IrCp(CO)2/O$_2$ thermal ALD process for Ir on Ir(211), doses: 10 Pa for 2 s then 100 Pa for 10 s, with 5 s purges; a mean-field microkinetic model on optB88-vdW//rev-vdW-DF2 (worse than guessing on published processes) (remark: this model missed its lab check; every site acts as a step edge in the model; the precursor already loosens a ligand as it lands; the model has no sink for the precursor's carbon, so any that stays limits growth; self-limited growth); net Ir loading per cycle at T = 300 °C: 14 atoms/nm²
bond-breaking step that turns adsorbed SiFN(CH$_3$)$_2$ into adsorbed SiN(CH$_3$)$_2$ plus fluorine adatom on Co/Si-terminated CoSi(100); optB88-vdW//rev-vdW-DF2 (remark: not checked against measurements); reaction energy relative to isolated adsorbed species, without coadsorbate interactions: 0.60 eV